{"formula": "orthorhombic WSSe", "sg": "Pmma", "case": "atomically thin sheet, layer count 4", "xc": "HSE06+D3(BJ)", "EA [eV]": 3.77}
{"formula": "trigonal HfTiSi", "sg": "P31m", "case": "neutral V_{Hf}, cell size N_atoms = 27", "xc": "PBEsol", "electronic DOS in a window of about ±0.4 eV centered on the Fermi energy [states/eV per atom]": 0.787}
{"formula": "(110) tetragonal Ti2Pt2InBi surface", "sg": "I-42d", "case": "t_film = 4.4 Å", "xc": "HSE06", "ionisation energy [eV]": 4.23}
{"formula": "monoclinic CsAlTe3", "sg": "P2_1/c", "case": "Ba_{Cs}, substitution level 1/8", "xc": "PBEsol", "total spin magnetic moment of the cell [μB]": 1, "max. atomic spin moment ms [μB]": 0.239}